Simulation summary

r2SCAN molecular dynamics gives the recoil ejection of TiO from the surface of initially bare TiN(100), with N replaced by 2 O at 11.2 per nm² (TiO kicked as a unit along the outward surface normal, shared ligands included, bound by 4 Ti-O and 2 O-Ti bonds, Ti 0.44 Å below the topmost atom, 0.71 nm² supercell, T = 0 K) (remark: not checked against measurements) an outward kinetic energy left to the TiO once it has escaped (estimated after a recoil of 11.08 eV) of 0.15 eV and an outward kinetic energy left to the TiO once it has escaped (estimated after a recoil of 16.05 eV) of 5.24 eV.